gaseous IrCl2F4 by ωB97M-V//ωB97X-D3(BJ) → ground-state spin multiplicity 4